DFT results

PBE predicts that a 2D form of zirconium diselenide has a mean distance to the nearest neighbour of 2.706 Å, a height between the outermost atoms of 3.167 Å, a lattice constant a of 3.800 Å and a mean distance from the Zr site to its 6 nearest neighbours of 2.706 Å.
r2SCAN predicts that KLaSiS4 in P21/m (+2.4% biaxial strain in the (001) plane, other dimensions held) has a mean distance to the nearest neighbour of 2.402 Å, a shortest distance from Si to its first shell of neighbours of 2.107 Å and a longest distance from Si to its first shell of neighbours of 2.132 Å.
PBE gives CsBaI3 in Pm-3m (in the unit cell of CsPbI3) a mean distance to the nearest neighbour of 3.469 Å and a mean distance from the Ba site to its 6 nearest neighbours of 3.203 Å.
PBE gives TaTi2C3 in Immm ([001]–[100] shear strain: +6.75%) a mean distance to the nearest neighbour of 2.104 Å, a shortest distance from Ti to its first shell of neighbours of 2.089 Å and a longest distance from Ti to its first shell of neighbours of 2.273 Å.
LDA gives Sc6InN7 in Immm ([100]–[001] shear strain: +2.25%) a mean distance to the nearest neighbour of 2.188 Å, a shortest distance from Sc to its first shell of neighbours of 2.160 Å and a longest distance from Sc to its first shell of neighbours of 2.279 Å.
PBE predicts that iron(III) sulfide in R-3c (+1.6% (0001) biaxial strain, out-of-plane dimension fixed) has a mean distance to the nearest neighbour of 2.269 Å, a shortest distance from Fe to its first shell of neighbours of 2.269 Å and a longest distance from Fe to its first shell of neighbours of 2.286 Å.
PBEsol gives zinc-blende AlAs in F-43m (on the lattice of GaAs) a mean distance to the nearest neighbour of 2.451 Å and a mean distance from the Al site to its 4 nearest neighbours of 2.451 Å.
PBE predicts that ordered MnS0.5Te0.5 in R3m ([0001]–[11-20] shear strain: +0.75%) has a mean distance to the nearest neighbour of 2.496 Å, a shortest distance from S to its first shell of neighbours of 2.400 Å and a longest distance from S to its first shell of neighbours of 2.488 Å.
PBEsol predicts that CsAgMgSe2 in P-4m2 (in the unit cell of CsKMgSe2) has a mean distance to the nearest neighbour of 2.980 Å and a mean distance from the Ag site to its 8 nearest neighbours of 3.338 Å.
r2SCAN predicts that ordered Sr0.5Ba0.5TiO3 in Amm2 (remark: doubtful) has a mean distance to the nearest neighbour of 2.061 Å.
LDA predicts that ordered GaP0.4As0.4Sb0.2 in I-4m2 (in the unit cell of In5P2As2Sb) has a mean distance to the nearest neighbour of 2.594 Å and a mean distance from the Ga site to its 4 nearest neighbours of 2.617 Å.
PBE gives ScGaZnO4 in R3m (in the unit cell of InGaZnO4) a mean distance to the nearest neighbour of 2.013 Å and a mean distance from the Sc site to its 6 nearest neighbours of 2.183 Å.
PBEsol gives HfSiO4 in Fmmm (+2.4% biaxial strain in the (100) plane, other dimensions held) a mean distance to the nearest neighbour of 1.744 Å, a shortest distance from Hf to its first shell of neighbours of 1.930 Å and a longest distance from Hf to its first shell of neighbours of 1.966 Å.
PBEsol predicts that Hg7S5Se2 in R3m (on the lattice of Cd7S5Se2) has a mean distance to the nearest neighbour of 2.547 Å and a mean distance from the Hg site to its 4 nearest neighbours of 2.558 Å.
PBE gives YAuSn in F-43m (in the unit cell of ScAuSn) a mean distance to the nearest neighbour of 2.820 Å and a mean distance from the Y site to its 4 nearest neighbours of 2.820 Å.
PBE predicts that LaFe3Si2 in P6/mmm (on the lattice of LaRu3Si2) has a mean distance to the nearest neighbour of 2.579 Å and a mean distance from the Fe site to its 4 nearest neighbours of 2.436 Å.
PBE gives GaAlSb2 in Cm (+2.25% shear strain between [100] and [010]) a mean distance to the nearest neighbour of 2.685 Å, a shortest distance from Al to its first shell of neighbours of 2.685 Å and a longest distance from Al to its first shell of neighbours of 2.696 Å.
PBE predicts that Li2F in P-3m1 (in the unit cell of Ag2F) has a mean distance to the nearest neighbour of 2.156 Å and a mean distance from the Li site to its 3 nearest neighbours of 2.156 Å.
PBE predicts that t-tellurium (+2% (0001) biaxial strain, out-of-plane dimension fixed) has a mean distance to the nearest neighbour of 2.879 Å, a shortest distance from Te to its first shell of neighbours of 2.879 Å and a longest distance from Te to its first shell of neighbours of 3.585 Å.
PBEsol predicts that Ge2SiN4 in Imma ([001]–[100] shear strain: +1.8%) has a mean distance to the nearest neighbour of 1.900 Å, a shortest distance from Ge to its first shell of neighbours of 1.870 Å and a longest distance from Ge to its first shell of neighbours of 1.991 Å.
rev-vdW-DF2 predicts that TeMoO6 in P2_1/m (in the unit cell of WMoO6) has a mean distance to the nearest neighbour of 1.832 Å and a mean distance from the Te site to its 5 nearest neighbours of 1.948 Å.
rev-vdW-DF2 gives Ge2SbInTe5 in P3m1 (in the unit cell of Ge2SbGaTe5) a mean distance to the nearest neighbour of 2.941 Å and a mean distance from the In site to its 6 nearest neighbours of 2.998 Å.
r2SCAN gives TiWGe in P-62m (+1% biaxial strain in the (11-20) plane, other dimensions held) a mean distance to the nearest neighbour of 2.604 Å, a shortest distance from W to its first shell of neighbours of 2.508 Å and a longest distance from W to its first shell of neighbours of 2.633 Å.
PBE predicts that 6H-silicon carbide (+1.5% (0001) biaxial strain, out-of-plane dimension fixed) has a mean distance to the nearest neighbour of 1.907 Å, a shortest distance from Si to its first shell of neighbours of 1.904 Å and a longest distance from Si to its first shell of neighbours of 1.919 Å.
PBE gives CsTlPb2F6 in R3 (+1% (0001) biaxial strain, out-of-plane dimension fixed) a mean distance to the nearest neighbour of 2.505 Å, a shortest distance from Cs to its first shell of neighbours of 3.083 Å and a longest distance from Cs to its first shell of neighbours of 3.196 Å.
PBEsol predicts that Ba2CoSi2O7 in P-42_1m ([110]–[001] shear strain: +4.5%) has a mean distance to the nearest neighbour of 1.830 Å, a shortest distance from Si to its first shell of neighbours of 1.612 Å and a longest distance from Si to its first shell of neighbours of 1.680 Å.
PBE gives a sheet of Hg2ClBr3 a mean distance to the nearest neighbour of 2.460 Å, a height between the outermost atoms of 3.350 Å and a lattice constant b of 13.81 Å.
r2SCAN predicts that Na2La2Si3O10 in I4/mmm (-2.4% (001) biaxial strain, out-of-plane dimension fixed) has a mean distance to the nearest neighbour of 1.863 Å, a shortest distance from Na to its first shell of neighbours of 2.228 Å and a longest distance from Na to its first shell of neighbours of 2.446 Å.
PBE gives Ga7PAs6 in R3m (-3.6% biaxial strain in the (0001) plane, other dimensions held) a mean distance to the nearest neighbour of 2.403 Å, a shortest distance from Ga to its first shell of neighbours of 2.358 Å and a longest distance from Ga to its first shell of neighbours of 2.456 Å.
PBE predicts that lead metastannate in Pm-3m (in the unit cell of BaSnO3) has a mean distance to the nearest neighbour of 2.268 Å and a mean distance from the Pb site to its 12 nearest neighbours of 2.962 Å.
PBEsol gives EuCd2Ag3 in Cmmm (in the unit cell of EuAg3Au2) a mean distance to the nearest neighbour of 2.836 Å and a mean distance from the Cd site to its 8 nearest neighbours of 2.786 Å.
PBE gives a 2D form of niobium dioxide a mean distance to the nearest neighbour of 2.082 Å, a height between the outermost atoms of 2.355 Å, a lattice constant a of 2.975 Å and a mean distance from the Nb site to its 6 nearest neighbours of 2.082 Å.